Calculated properties

At the r²SCAN+rVV10 level, a surface Si atom (bonded to 3 Si; 1.1 Å below the adsorbate-free surface's top heavy atom) beside intact adsorbed acetic acid on bare Si(111), with adatoms and rest atoms (2×2) (coverage 0.65 per nm²) (remark: the real surface's full reconstruction is left out; at best metastable, as a reacted form is lower; a bond of the surface opens) shows a shortest Si–Si bond length of 2.33 Å and an upper end of the Si–Si bond-length range of 2.38 Å.